At the DFT-PBEsol level, the (0 1 0) surface of InSb<sub>2</sub>Se [#2] (13.9 Å film) (remark: doubtful: the cells may differ in a second way, such as a distortion that only some of them made, so their differences needn't come from the stated change) shows an E<sub>vac</sub> − E<sub>CBM</sub> of 4.06 eV.